{"formula": "Cd₃ZnHfSrSb₄", "sg": "Pm, No. 6", "xc": "LAK", "remark": "doubtful: it includes the strain energy of another functional's geometry", "formation enthalpy [eV atom⁻¹]": -0.17}
{"formula": "AuBiO₃", "sg": "Ama2, No. 40", "xc": "SevenNet-l3i5 (machine-learned potential)", "remark": "without LO-TO splitting", "highest Γ-point phonon frequency [1/cm]": 616}